Computed values

monoclinic C3Cd2HgN6 in C2/m, No. 12; r²SCAN; a: 6.223 Å; b: 10.78 Å; c-axis length: 5.292 Å; ρ_calc: 5.548 g/cm3; mean nearest-neighbor separation: 1.522 Å; conventional unit-cell parameter β: 113.0 deg
trigonal CSi2Sn9 in P3m1, No. 156; HSE06; calculated energy band gap: 0.00 eV
orthorhombic ClCrS in Pmmn, No. 59; rev-vdW-DF2; total magnetic moment per atom: 1.00 μB per atom
tetragonal Cd4SSb2 in I4/mmm, No. 139, on the lattice of Ca4Sb2S; HSE06; calculated energy band gap: 0.00 eV
trigonal BiCl6KMg in P312, No. 149, at 3 GPa; HSE06; calculated E_g (direct): 5.034 eV; hole effective mass m_h* harmonically averaged over directions: 2.595 mₑ
tetragonal Fe5Sc4Zr in P4/mmm, No. 123, at 4 GPa; HSEsol (remark: doubtful); total magnetic moment per atom: 0.86 μB per atom
Bi-I, +2% biaxial strain in the (10-10) plane, other dimensions held; WC; near-Fermi-level density of states (DOS, window half-width ≈ 0.2 eV): 0.133 states/eV per atom; strain energy: 7.176 meV atom⁻¹; mean in-plane stress σ_∥ (positive = tensile): 1.593 GPa
rhombohedral As7Ga6In in R3, No. 146, on the lattice of InGa6P7; PBEsol (remark: doubtful); average electron effective mass: 0.06 mₑ
rhombohedral O8Pd4Sr in R-3m, No. 166; HSE06; cell volume per atom: 15.1 Å3/atom
perovskite F3KNi in Pm-3m, No. 221, +0.75% biaxial strain in the (001) plane; PBEsol; cell volume per atom: 12.7 Å3/atom
monoclinic CdMg4Se8Zn3 in C2, No. 5; PET-MAD-S 1.6 (machine-learned potential); VRH shear modulus G: 21.13 GPa; E_VRH: 55.86 GPa; VRH Poisson's ratio: 0.322; polycrystalline longitudinal sound velocity: 4.340 km/s; transverse acoustic velocity v_T in polycrystalline form: 2.224 km/s; Θ_D (elastic): 252.9 K
orthorhombic Cr2GeMo in Ama2, No. 40, -3% biaxial strain in the (010) plane, other dimensions held; MACE-MPA-0 (machine-learned potential); strain energy: 42.46 meV atom⁻¹; mean in-plane stress σ_∥ (positive = tensile): -19.37 GPa
CsCuF6 in R-3, +1% biaxial strain in the (10-10) plane; DD-RSH-CAM; calculated energy band gap: 6.13 eV
rhombohedral I6In2Zr in R-3, No. 148; LDA; average electron effective mass: 1.38 mₑ
tetragonal PbSc2 in P4/nmm, No. 129, on the lattice of Sc2Sb; OFR2; near-Fermi-level density of states (DOS, window half-width ≈ 0.2 eV): 0.625 states/eV per atom
rhombohedral CrF6Li2Na in R-3, No. 148; r²SCAN; ρ_calc: 3.088 g/cm3; mean nearest-neighbor separation: 1.926 Å; a: 5.214 Å; c-axis length: 13.90 Å; ⟨d_NN⟩ (Cr site, 6-fold coordination): 1.916 Å